formula & symmetry & case & theory & mean density of states in a window of roughly ±0.2 eV centred on EF [states/eV per atom] \\
\hline
GeSi5C2 & Amm2 & at 4.5 GPa & r2SCAN & 0.075 \\
tetragonal AsCuGaZn4 & P4/mmm, #123 & - & optB88-vdW & 0.326 \\